Formula & Space group & Case & Theory & Remark & Result \\
\hline
TaSeS & Cm & - & r2SCAN+D3(BJ) & - & mean distance from Ta to its 6 nearest neighbours 2.527 Å \\
Ti2AgAu & P2/m, monoclinic & 2/2 superlattice & r²SCAN & - & mean distance from Ag to its 12 nearest neighbours 2.893 Å; mean distance from Au to its 12 nearest neighbours 2.879 Å \\
V3Mo3RhGa & R3 & 1 + 1 superlattice & PET-OMat-S (machine-learned potential) & - & energy of formation -0.21 eV per atom \\
NbNi2 & Immm, orthorhombic & - & RPA@r2SCAN & - & energy of formation -0.21 eV per atom \\
CuHg2BSe4 & I-4, tetragonal & - & r²SCAN & - & density 7.302 g/cm³; mean distance to the nearest neighbour 2.277 Å; lattice constant a 5.780 Å; lattice constant c 10.77 Å; mean distance from Se to its nearest neighbour 2.082 Å \\
Ge2AsP & Aem2, orthorhombic & 2/2 superlattice & GGA-PBEsol & - & density of states within about 0.4 eV of the Fermi level 0.266 states/eV per atom \\
CdSc2O & R-3m, rhombohedral & - & GGA-PBEsol & - & bulk modulus 103 GPa \\
TiW2Mn & P4/nmm, tetragonal & - & PBEsol+DMFT & - & largest lasting moment of a d shell in the paramagnet 0.160 μB; largest instantaneous moment of a d shell 1.895 μB; mass enhancement of the quasiparticles 1.139 \\
SrCaO2 & R-3m & 1 + 1 superlattice & r²SCAN & - & energy of formation -3.10 eV per atom \\
MgCdTeSe & P4/mmm, tetragonal & 1/1 superlattice & HSE & - & theoretical band gap 0.00 eV \\
YPdAsP & P4/nmm, tetragonal & - & GGA-PBEsol & - & volume 18.1 Å³ per atom \\
GaTeSiAs & - & 2D sheet & SevenNet-0+D3(BJ) (machine-learned potential) & - & energy of formation -0.07 eV per atom \\
SrLiCuO2 & Imma, orthorhombic & 1/1 superlattice & rigid-ion Morse (force field) & doubtful: it relaxed to a cell whose proportions differ from the given one's by over 8% & elastic Debye temperature 341.3 K \\
FrCsPtH2 & I4mm, tetragonal & 1/1 superlattice & vdW-DF2 & - & mean electron mass 0.37 electron masses \\
FeCoNi2 & Pmm2, orthorhombic & - & GGA-PBEsol & - & energy of formation -0.06 eV per atom \\
Zr2Nb2AlGa & P4/nmm, tetragonal & 2/2 superlattice & GGA-PBEsol & - & energy of formation -0.37 eV per atom \\
TaCoNiSi3 & R3m, rhombohedral & - & SevenNet-l3i5 (machine-learned potential) & doubtful: it relaxed to a cell whose proportions differ from the given one's by over 8% & bulk modulus 170 GPa \\
PdAuSn8 & P2/c, monoclinic & 2/2 superlattice & mBEEF & - & density of states within about 0.4 eV of the Fermi level 0.389 states/eV per atom \\
HfPb2 & Cmcm, orthorhombic & - & r²SCAN & - & density 13.13 g/cm³; mean distance to the nearest neighbour 3.096 Å; lattice constant a 4.295 Å; lattice constant b 15.81 Å; lattice constant c 4.418 Å; mean distance from Pb to its 12 nearest neighbours 3.311 Å \\
Ca2Rh2SiGeN2 & P4mm, tetragonal & 1/1 superlattice & HISS & - & density of states within about 0.4 eV of the Fermi level 0.128 states/eV per atom \\
Hf2Zr2C2SeS & P-6m2 & 3 + 3 superlattice & r²SCAN & - & density 8.928 g/cm³; mean distance to the nearest neighbour 2.412 Å; lattice constant a 3.432 Å; lattice constant c 36.90 Å; mean distance from S to its 6 nearest neighbours 2.681 Å; mean distance from Se to its 6 nearest neighbours 2.777 Å \\
Mg2SiGeO6 & C2/m & 1 + 1 superlattice & MACE-MPA-0 (machine-learned potential) & - & bulk modulus 183 GPa \\
Re2AlGaSi2 & P4mm, tetragonal & 1/1 superlattice & r²SCAN & - & energy of formation -0.44 eV per atom \\
TiSeS & Imma, orthorhombic & 1/1 superlattice & TPSS & - & reflectance at 589 nm 34.77 %; refractive index at 589 nm 2.441; extinction coefficient at 589 nm 1.769; refractive index at 193 nm 0.935; extinction coefficient at 193 nm 1.426 \\
NiGe2 & Pnnm, orthorhombic & - & SevenNet-0 (machine-learned potential) & - & energy of formation -0.18 eV per atom \\
Ti4CN & Pmma & 2 + 2 superlattice & GGA-PBEsol & - & density of states within about 0.4 eV of the Fermi level 0.616 states/eV per atom \\
MnCo2Sn & P4/mmm & - & GGA-PBEsol & - & theoretical band gap 0.00 eV \\
Zr2Ta2SeSTe6 & P3m1, trigonal & 1/1 superlattice & HSE06+D3(BJ) & - & theoretical band gap 0.00 eV \\
Cu3In & P63/mmc & - & SevenNet-0 (machine-learned potential) & - & volume 14.3 Å³ per atom \\
Y2CuAgO4 & P-6m2 & 1 + 1 superlattice & GGA-PBEsol & - & volume 15.6 Å³ per atom \\
B2AsP & P-4m2, tetragonal & 1/1 superlattice & HSE & - & volume 12.5 Å³ per atom \\
Rh3Sn & Pm-3m, cubic & - & RPA@r2SCAN & - & energy of formation -0.27 eV per atom \\